DFT results

[MACE-MPA-0 (machine-learned potential)] MoW₅Ta (Fmm2): lowest optical-branch frequency at the BZ center (negative for an imaginary mode) = 52.47 cm-1
[SevenNet-0 (machine-learned potential)] Mn₂NbHf (Fm-3m): lowest optical-branch frequency at the BZ center (negative for an imaginary mode) = 142.2 cm-1
[MACE-MPA-0 (machine-learned potential)] Al₄GaAs₂Sb₃ (Cm): lowest optical-branch frequency at the BZ center (negative for an imaginary mode) = 50.69 cm-1
[MACE-MPA-0 (machine-learned potential)] La₃Mg₄ (I4/mmm): lowest optical-branch frequency at the BZ center (negative for an imaginary mode) = 42.93 cm-1
[GGA-PBEsol] Cu₆Au₅Ni (Cmmm): lowest optical-branch frequency at the BZ center (negative for an imaginary mode) = 63.82 cm-1
[MACE-MPA-0 (machine-learned potential)] InZrSc₂ (I-4m2): lowest optical-branch frequency at the BZ center (negative for an imaginary mode) = 95.45 cm-1
[GGA-PBEsol] HgCdBeS₃ (P3m1): lowest optical-branch frequency at the BZ center (negative for an imaginary mode) = 28.46 cm-1
[PET-MAD-S 1.6 (machine-learned potential)] ZnInPS (R3m): lowest optical-branch frequency at the BZ center (negative for an imaginary mode) = 63.37 cm-1
[GGA-PBEsol] Ag₂RhSr₄ (C2/m): lowest optical-branch frequency at the BZ center (negative for an imaginary mode) = 46.85 cm-1
[GGA-PBEsol] PtSr₂I (P2₁/m): lowest optical-branch frequency at the BZ center (negative for an imaginary mode) = 47.53 cm-1
[MACE-MPA-0 (machine-learned potential)] GdSr₂O₄ (Pbam): lowest optical-branch frequency at the BZ center (negative for an imaginary mode) = 62.29 cm-1
[MACE-MPA-0+D3(BJ) (machine-learned potential)] Ga₂In₃AsSb₄ (Imm2): lowest optical-branch frequency at the BZ center (negative for an imaginary mode) = 36.00 cm-1
[PBEsol+SOC] ScY₄La₄ (I4/mmm): lowest optical-branch frequency at the BZ center (negative for an imaginary mode) = 59.08 cm-1
[GGA-PBEsol] PdTa₂ (Fmmm): lowest optical-branch frequency at the BZ center (negative for an imaginary mode) = 87.06 cm-1
[GGA-PBEsol] Sc₈Y (I4/mmm): lowest optical-branch frequency at the BZ center (negative for an imaginary mode) = 117.0 cm-1
[GGA-PBEsol] Au₄Pd₃ (Immm): lowest optical-branch frequency at the BZ center (negative for an imaginary mode) = 47.67 cm-1
[GGA-PBEsol] Sn₂AsTe (R3m): lowest optical-branch frequency at the BZ center (negative for an imaginary mode) = 71.12 cm-1
[GGA-PBEsol] MgCs₂I₄ (I4/mmm): lowest optical-branch frequency at the BZ center (negative for an imaginary mode) = 32.54 cm-1
[SevenNet-l3i5 (machine-learned potential)] Pt₄Fe (I4/m): lowest optical-branch frequency at the BZ center (negative for an imaginary mode) = 58.09 cm-1
[PET-OMat-S (machine-learned potential)] PdCo₃Fe₄ (I4/mmm): lowest optical-branch frequency at the BZ center (negative for an imaginary mode) = 124.8 cm-1
[GGA-PBEsol] Ag₂GeSSe₂ (Cmc2₁): lowest optical-branch frequency at the BZ center (negative for an imaginary mode) = 26.65 cm-1
[GGA-PBEsol] Bi₂CuTi₄ (I4/mcm): lowest optical-branch frequency at the BZ center (negative for an imaginary mode) = 68.45 cm-1
[GGA-PBEsol] IrScY (Pnma): lowest optical-branch frequency at the BZ center (negative for an imaginary mode) = 38.68 cm-1
[SevenNet-l3i5 (machine-learned potential)] Ni₂ZrSc (Fm-3m): lowest optical-branch frequency at the BZ center (negative for an imaginary mode) = 19.46 cm-1
[PET-OMAD-S (machine-learned potential)] WNbTa₂C₄ (R3m): lowest optical-branch frequency at the BZ center (negative for an imaginary mode) = 80.49 cm-1
[GGA-PBEsol] Hf₄GeC₂P (P-6m2): lowest optical-branch frequency at the BZ center (negative for an imaginary mode) = 72.48 cm-1
[GGA-PBEsol] MgSc3Fe2 (P4/mmm): lowest optical-branch frequency at the BZ center (negative for an imaginary mode) = 88.93 cm-1
[GGA-PBEsol] In₆PSb₅ (C2): lowest optical-branch frequency at the BZ center (negative for an imaginary mode) = 37.86 cm-1
[PET-MAD-S 1.6 (machine-learned potential)] Ga₃NPSb (Imm2): lowest optical-branch frequency at the BZ center (negative for an imaginary mode) = 58.64 cm-1
[GGA-PBEsol] Ir₂Nb₂Mg (P4/mbm): lowest optical-branch frequency at the BZ center (negative for an imaginary mode) = 65.60 cm-1
[SevenNet-l3i5 (machine-learned potential)] CaSrBa₂ (R3m): lowest optical-branch frequency at the BZ center (negative for an imaginary mode) = 25.90 cm-1
[GGA-PBEsol] Mg2GeSiO6 (P21/c): lowest optical-branch frequency at the BZ center (negative for an imaginary mode) = 109.1 cm-1